DFT results

With DFT (PBE), we obtain for S2 Te1 Ti2 (I4_1md) a calculated density of 4.181 g/cm^3, an average nearest-neighbor distance of 2.413 angstrom, a unit-cell parameter a of 6.496 angstrom, a c-axis length of 10.82 angstrom and an average distance from the Ti site to its 4 nearest neighbors of 2.439 angstrom.
Calculations on Hf3ZrN2 (Amm2) (-3% biaxial strain in the (001) plane, other dimensions held) with DFT (PBE) yield a calculated band gap of 0.00 eV.
Calculations on LiCu6Cd intermetallic (P4/mmm) with PET-OMat-S (machine-learned potential) yield a V/N of 13.0 A^3/atom.
With MACE-MPA-0 (machine-learned potential), we obtain for Pb2NbZrO6 (lead niobium zirconium oxide) (P4/mmm) a V/N of 14.4 A^3/atom.